compound, symmetry, theory, remark, result
Sr₄BiNTe, #107, r2SCAN and r2SCAN+rVV10, signs depend on the cell's orientation, ions' part of the Pockels coefficient (r13) 3.88 pm/V; ions' part of the Pockels coefficient (r33) 1.66 pm/V; ions' part of the Pockels coefficient (r51) 1.42 pm/V
BiSbTe, #62, r2SCAN+rVV10, -, "rms displacement at 298 K (Te, a) 0.114 Å; rms displacement at 298 K (Te, b) 0.104 Å; rms displacement at 298 K (Te, c) 0.136 Å"